DFT results

CoPdBiAs (Pmm2) / DFT-r2SCAN / volumetric mass density 10.33 g/cm3 / mean distance to the closest neighbouring atom 2.524 Å / a-axis lattice constant 3.813 Å / length of lattice vector b 5.553 Å / length of lattice vector c 6.823 Å / mean Bi-site bond distance (CN = 6) 2.707 Å
cubic GeTe / rVV10 / volumetric mass density 5.878 g/cm3 / mean distance to the closest neighbouring atom 3.047 Å / a-axis lattice constant 6.094 Å / minimum distance from Ge to any other atom 3.047 Å [measured: density 6.14 g/cm³ (halite), a = 6 Å (cubic rock-salt)]